DFT results

Ta3Nb3W2 [Pmmm] was studied in LDA, where its electronic DOS in a window of about ±0.4 eV centered on the Fermi energy equals 1.040 states/eV per atom and its mixing enthalpy with respect to Pmmm Ta3W5 and Pmmm Ta3Nb5 equals 8.859 meV atom⁻¹. Within PBEsol, a neutral Li antisite on the As site (Li_As) in As1 Li1 Mn1 [No. 129] (supercell of 24 atoms) is found to have an electronic DOS in a window of about ±0.4 eV centered on the Fermi energy of 0.544 states/eV per atom, a near-E_F spin polarization of -1.58 %, a cell spin magnetic moment of 14.49 μ_B and a maximum local spin moment of 2.338 μ_B. Within r²SCAN+rVV10, Pt1 Te1 [No. 166] is found to have an electronic DOS in a window of about ±0.4 eV centered on the Fermi energy of 0.431 states/eV per atom. Ni3 Pd2 Pt3 Si4 [No. 6] was studied in r2SCAN, where its electronic DOS in a window of about ±0.4 eV centered on the Fermi energy equals 0.194 states/eV per atom.